Computed values

Task: estimate the hybrid DFT (HSE06) result for SrMnIn3 intermetallic (space group Pm-3m, no. 221).
Answer: magnetic moment 0.00 μB per atom